DFT results

RPBE predicts that a single Co adatom on Au(111) under 3% of biaxial tension (remark: the same calculation in r2SCAN+rVV10 missed its lab check on metal adatoms) has an adatom adsorption energy, E_ads = E(slab+atom) − E(slab) − E(atom) of -2.509 eV. rev-vdW-DF2//r2SCAN+rVV10 predicts that the reaction Mg* + 2 CH3SH(g) → Mg vacancy holding 2 H + Mg(SCH3)2(g) at a top Mg atom (originally bonded to 5 O) on clean MgO(100) surface (periodic surface cell, 1.41 nm² in area) (remark: r2SCAN+rVV10 missed its lab check on which materials etch) has an overall reaction energy per atom removed of 2.74 eV. r2SCAN + transition-state theory gives interstitial oxygen in amorphous In₂O₃ (mean across sites) (remark: a learned potential made the glass; not checked against measurements; it may sooner change its charge at most sites; a lower hop is often missed) a log₁₀(k/s⁻¹) for lowest-barrier transfer of the O–O bond to a new O pair, q = 0, 100 °C of 0.3, a log₁₀(k/s⁻¹) for lowest-barrier transfer of the O–O bond to a new O pair, q = 0, 250 °C of 3.9 and a log₁₀(k/s⁻¹) for lowest-barrier transfer of the O–O bond to a new O pair, q = 0, 400 °C of 5.9. r2SCAN on HSE06 geometries gives a defect pair of N-site F and Ga-site In in GaN (charge +1, spin 1/2, about Cs symmetry, nucleus: Ga with 4 N at 1.93 to 1.95 Å, 3.26 Å from the atom with the most spin, mean of 2 alike) (remark: this charge is never the stable one) a local spin population from Voronoi analysis of 0.006 electrons. r2SCAN+rVV10 predicts that a substrate-free HfO₂ film 6 cation layers thick, cut parallel to the (101) plane of the tetragonal P42/nmc crystal (3.6 × 3.6 × 5.2 Å indexing cell, bare, 1 Hf replaced by Ti per 45 Å² cell, dopants in the top cation layer) (remark: not checked against measurements; includes the doped film's leaving its phase) has a mean bond-vector displacement upon doping in cation plane 1 from the face nearest the dopants of 0.56 angstrom, a mean bond-vector displacement upon doping in cation plane 2 from the face nearest the dopants of 0.48 angstrom, a mean bond-vector displacement upon doping in cation plane 3 from the face nearest the dopants of 0.48 angstrom, a mean bond-vector displacement upon doping in cation plane 4 from the face nearest the dopants of 0.49 angstrom, a mean bond-vector displacement upon doping in cation plane 5 from the face nearest the dopants of 0.50 angstrom and a mean bond-vector displacement upon doping in cation plane 6 from the face nearest the dopants of 0.48 angstrom. HSE06 gives an H interstitial near where SiO₂ meets the (11̄00) face of GaN (5.3 Å into GaN off interface 1, relaxed to 1 N bond(s) at charge +1 and to 3 Ga bond(s) at charge -1) (remark: one site in one model; one charge is only metastable; its depth differs with its charge; this method missed its lab check) a defect transition level (+1/0) above E_V of GaN of 3.64 eV, a (+1/0) charge transition level below the CBM of GaN of -0.43 eV, a Fermi level above the amorphous SiO₂ VBM at which charge states +1 and 0 have equal formation energy of 4.53 eV and a trap level (+1/0) below E_C of a-SiO₂ of 2.94 eV. DD-PBE0 on HSE06 geometries predicts that a defect pair of Al-site Ge and Al-site Sc in AlN (charge 0, spin 1/2, about C1 symmetry, nucleus: Ge with 4 N at 1.89 to 1.97 Å, part of the defect and with the most spin) (remark: this charge is never the stable one) has a ⁷³Ge NQCC (eQV_zz/h) of -16.5 MHz and a local spin population from Voronoi analysis of 0.238 electrons. LAK on r2SCAN geometries predicts that a Zn atom (neighbours O at 1.98, 2.02, 2.02 and 2.49 Å; H at 1.71 Å; nearest metal Zn at 3.12 Å; 1.71 Å from the defect) at interstitial H (charge -1; as H on metal; nearest metals Zn at 1.7 Å, In at 1.9 Å, In at 2.8 Å, Zn at 2.8 Å and Zn at 2.9 Å) in a-InZnO (In:Zn = 1:5) (remark: such values missed their lab check; a learned potential made the glass; usually not the lowest form at this charge) has a zinc-67 quadrupolar coupling C_Q of 16.7 MHz and an EFG asymmetry parameter η of 0.45. LAK on r2SCAN geometries gives an In atom (bonded to 5 O; 3.28 Å from the defect) at an O vacancy (charge 0; the missing O was bonded to 1 In and 2 Ga; nearest metals Ga at 1.4 Å, Ga at 1.5 Å, In at 3.3 Å, In at 3.4 Å and Ga at 3.5 Å) in a-InGaZnO (In:Ga:Zn = 1:2:1) (remark: such values missed their lab check, which had only other elements; a learned potential made the glass; includes a lasting rearrangement of the glass) a ¹¹⁵In quadrupole coupling C_Q (eQV_zz/h) of 240 MHz. r2SCAN on HSE06 geometries gives Al on Si's site next to F on O's site in HfSiO4 (I41/amd) (charge +1, spin 1/2, about C1 symmetry, nucleus: O with 1 Si at 1.63 Å and 2 Hf at 2.13 to 2.27 Å, 2.77 Å from the atom with the most spin) a ¹⁷O quadrupolar coupling constant C_Q of -2.29 MHz and a local spin population from Voronoi analysis of 0.046 electrons. LAK on r2SCAN geometries predicts that an O atom (bonded to 3 Ga; 2.79 Å from the defect) at an O vacancy holding two H (charge +2; as one H on metal and a hydroxyl; the missing O was bonded to 3 Ga; nearest metals Ga at 1.9 Å, Ga at 2.2 Å, Ga at 2.3 Å, In at 3.5 Å and Ga at 3.7 Å) in a-InGaO (In:Ga = 1:5) (remark: such values missed their lab check; a learned potential made the glass) has a ¹⁷O quadrupolar coupling constant C_Q of 4.50 MHz. GGA-PBEsol predicts that polar orthorhombic (Pca21) Hf0.5Zr0.5O2 with Cr on 12.5% of the cation sites and compensating vacancies on 3.12% of the O sites (stress-free, one quasi-random Hf14Zr14Cr4O62 cell, uniform polarization reversal through the tetragonal structure) (remark: not checked against measurements; the tetragonal structure is distorted) has an energy difference between the reversed and initial states at fixed dopant positions of 18.1 meV per formula unit and a switched charge density along c divided by two (P_s) of 43.4 μC/cm². r2SCAN+rVV10 gives restructured C54 TiSi₂(001) with 5.1 N nm⁻² adsorbed on the initially bare surface (periodic surface cell, 1.57 nm² in area) (remark: a rebuilt layer, which a real surface needn't reach) a ⟨q_Bader⟩ before modification, surface Si sites taking up 1 added N of -0.53 e, a mean net atomic charge (Bader) after modification, surface Si with 1 added N neighbours of 0.33 e, a mean length of the intact back bonds to Si, Ti before the modification (surface Si bonded to 1 N of the added atoms) of 2.607 Å and a mean length of the intact back bonds to Si, Ti after the modification (surface Si bonded to 1 N of the added atoms) of 2.624 Å. ωB97X-D3(BJ) predicts that the gas-phase reaction Si(CH3)3(OCH3) + SiCl(OSiH3)3 → SiCl(CH3)3 + Si(OCH3)(OSiH3)3 (second reactant: a molecular model of a chloride; surface modeled: silica) has a r_Si–Cl (new bond in product 1) of 2.08 angstrom, a Si–Cl Mayer bond order in the first product (new bond) of 1.09, a Hirshfeld atomic charge of silicon in product 1 of 0.39 e, a newly formed Si–O bond distance in product 2 of 1.62 angstrom, a Mayer bond order of the new Si-O bond in the second product of 1.24 and a q(Si) (Hirshfeld, reaction site, second product) of 0.60 e. r2SCAN ΔSCF on HSE06 geometries predicts that an O atom (bonded to 3 Al at 1.79 to 1.86 Å; 2.7 Å from the defect's centre; 1.2 Å into the amorphous Al2O3 from the interface) at an O vacancy (charge 0; 1.1 Å into the amorphous In3GaZn2O8 from the interface) in a stack of non-crystalline Al₂O₃ layer over a non-crystalline In₃GaZn₂O₈ underlayer (remark: atoms' shifts narrowly missed their lab check; one small model of the interface; includes a wider rearrangement of the stack; atoms move off their sites) has an O 1s BE shift vs. the same atom without the defect of -0.14 eV. LAK on r2SCAN geometries predicts that an In atom (bonded to 5 O; to 6 O without the defect; 2.79 Å from the defect) at an O vacancy (charge 0; the missing O was bonded to 3 In; nearest metals In at 1.5 Å, In at 2.3 Å, In at 2.8 Å, In at 3.8 Å and In at 3.9 Å) in a-InGaZnO (In:Ga:Zn = 4:1:1) (remark: such values missed their lab check, which had only other elements; a learned potential made the glass; includes a lasting rearrangement of the glass) has a ¹¹⁵In quadrupole coupling C_Q (eQV_zz/h) of 249 MHz. rev-vdW-DF2 on r2SCAN+rVV10 geometries gives one He atom in amorphous Ta₃N₅ network (remark: not checked against measurements; a learned potential made the glass) an activation energy for permeation, from the gas phase to the top of the easiest path through the glass (median of 5 cells) of 1.86 eV. r2SCAN+rVV10//rev-vdW-DF2 gives (CH3)2NNH2 adsorbed on Ir(111) precovered with 1.9 (Cp) per nm² (1.61 nm² cell) (remark: the same calculation in rev-vdW-DF2 missed its lab check on clean surfaces; the layer has a lower arrangement that the search missed; the clean surface's cell may differ in width) a change in adsorbate binding energy from the clean surface (positive = weakened, negative = strengthened) of 0.59 eV. r2SCAN-D4//ωB97X-D3(BJ) predicts that the gas-phase dissociative electron attachment e⁻ + Cr(C2Me2)(CO)4 → Cr(C2Me2)(CO)3⁻ + CO (C2Me2: 2-butyne) (remark: not checked against measurements; the double hybrid and the other functionals disagree) has a thermochemical threshold at 0 K of -0.04 eV. HSE06 gives a defect pair of Al-site Ge and an O vacancy in corundum (Al₂O₃) (μ_tot(q = +3) = 0 μB, μ_tot(q = +2) = 1 μB, q = +3 in a metastable atomic configuration) (remark: one charge is never the lowest (negative U); the pair isn't bound at some charges; such values missed their lab check) an emission linewidth at 0 K for electron capture by the +3 charge state of 0.71 eV. RPBE on r2SCAN geometries gives N-site Ga in NTa (P6̄m2, No. 187) (chemical potentials bounded by the elemental phases or spontaneous vacancy formation, competing compounds not considered) (remark: not checked against measurements; may not be converged with the cell's size) a solution energy of Ga under Ta-rich conditions, relative to bulk Ga of 5.75 eV and a solution energy of Ga under N-rich conditions, relative to bulk Ga of 7.64 eV. r²SCAN gives F-43m GaAs containing 6.9×10²⁰ cm⁻³ of Hf_Ga defects (3.12% of Ga sites) (ordered doping, neutral -43m-symmetry centers, lattice parameters constrained to those of the undoped r2SCAN crystal) (remark: not checked against measurements) an average bond length around Hf of 2.564 angstrom, an off-site displacement of the hafnium atom of 0.00 angstrom, a total moment μ_tot per dopant of 0.87 μB and a mean bond distance between the atom to be replaced and its first neighbours in the perfect host crystal of 2.454 angstrom. HISS gives H_i defect in amorphous In-Ga-Sn oxide, cation ratio In:Ga:Sn = 4:1:1 (S2 (155-atom structural model)) (remark: a learned potential made the glass; the activation energy is too high, to judge by measurements on In-Ga-Zn oxides) a long-range migration barrier from the lowest-energy site, charge state +1 of 1.39 eV. r2SCAN on HSE06 geometries predicts that Ti-site Ta in rutile O₂Ti (P4₂/mnm, No. 136) (charge 0, spin 1/2, about C2v symmetry, nucleus: Ti with 6 O at 1.92 to 2.00 Å, 3.56 Å from the atom with the most spin, mean of 2 alike) (remark: hardly checked against measurements for such a metal; the defect's images may have set the spin's place; much of the isotropic part may be the PAW potential's error; the orbital term is left out, and may be large; in a test radical the isotropic part was over 25% off the all-electron value) has an isotropic HFCC of titanium-47 of -1.75 MHz. HSE06 + transition-state theory with a kT/h prefactor gives a C dangling bond (backed by three Si, a C adatom over a second-layer C) near the interface of SiO2 on the polar faces of 4H-SiC (model 2) (0.5 Å into the amorphous SiO2 from interface 1, the Si face, (0001), of 4H-SiC against SiO2, total charge 0, reaction: C• + H2 → C-H + H) (remark: one path at one site in one model; the released atom ends up bonded, not free; this method missed its lab check) a log10 of the ZPE-corrected reverse rate constant in s⁻¹ at 125 °C of -22.1 and a log10 of the ZPE-corrected reverse rate constant in s⁻¹ at 400 °C of -7.5. rev-vdW-DF2 predicts that the band of the antisymmetric Si-O stretch of O bonded to two Si (mixed with the O-C stretch of CH3 bonded to O; one mode per cell) at the reacting site after the step O-H* + SiPh(OMe)3 → O-SiPh(OMe)2* + MeOH on amorphous SiO₂ slab bearing 4.1 OH per square nanometer of surface (computational cell 1.5 nm² in area) (remark: one small patch, and a learned potential made the glass; the product may have lower forms) has an average bond length for the stretching mode of 1.655 angstrom. LDA on r2SCAN+rVV10 geometries predicts that an m-ZrO₂ (001) slab in vacuum (P21/c, 6 cation layers) (2×1, no adsorbates, 1 Nb_Zr + 1 N_O / 54 Å², dopants in the outermost cation layer) (remark: the same calculation in r2SCAN+rVV10 missed its lab check) has a segregation energy relative to the film centre, negative if favourable of -0.695 eV per Nb. r2SCAN+rVV10 predicts that AlN in the flat-layer P6_3/mmc-type hexagonal structure (planarity imposed), with Ga on 4.17% and Gd on 4.17% of cation sites (0 GPa, Al₄₄Ga₂Gd₂N₄₈ quasirandom supercell, single configuration) has a V/N_cation of 20.18 Å^3 and a c-to-a ratio of 1.269. r2SCAN+rVV10 gives a free-standing (100) slab of polar orthorhombic (Pca21) Hf₀.₅Zr₀.₅O₂ with 6 cation layers (polarization on c, alternating Hf and Zr layers, (1×2) cell, bare surfaces, 1 Ba-for-Hf substitution and 1 O vacancy per 51 Å² cell, dopants in the middle layers) (remark: not checked against measurements; the k-mesh can miss a band edge) an ionization energy of the face with the higher pre-doping vacuum level of 6.97 eV, an I_P at the lower-vacuum-level face (pre-doping) of 7.64 eV, an EA of the face with the higher vacuum level before doping of 3.32 eV, an electron affinity at the face with the lower pre-doping vacuum level of 3.99 eV and a calculated bandgap energy (counting any surface states) of 3.6 eV. rev-vdW-DF2 gives the band of the bend of CH bonded to two C and W (mixed with the C-C stretch of CH bonded to two C and W; the highest in wavenumber of 7 such; 3 modes per cell) at the reacting site after the step aniline → NHPh* + H* (aniline dissociates at a bond to H) on bare W(110) (1.1 nm² cell) (remark: such values missed their lab check in r2SCAN+rVV10; the product may have lower forms) an intensity-weighted average harmonic wavenumber of 1315 cm^-1. GGA-PBEsol gives Cu₃Sn (Pmmn, No. 59) (D0a with b < c < a, relaxed shear, slip plane (001), shear direction [010]) a τ_true(γ = 1.4%) of 0.81 GPa, a τ_true(γ = 3.5%) of 1.96 GPa, a τ_true(γ = 7%) of 3.73 GPa, a τ_true(γ = 10.5%) of 5.19 GPa, a τ_true(γ = 12.2%) of 5.59 GPa and a τ_true(γ = 14%) of 5.44 GPa. r2SCAN+rVV10//rev-vdW-DF2 predicts that the decomposition of Al(CH₃)₃* to Al(CH₃)₂* + CH₃* on PF₃-covered Al/Ni-terminated NiAl(110) at 3.2 PF₃/nm² (slab area 0.94 × 10⁻¹⁴ cm² per cell) (remark: the same calculation in rev-vdW-DF2 missed its lab check on clean surfaces' barriers) has an E_a of the reverse step, with the products adsorbed apart as the reference of 0.52 eV, an apparent activation energy relative to the gas-phase reactant of -0.72 eV and a ΔE_TS relative to the clean surface (gas-phase reference for both) of 0.30 eV.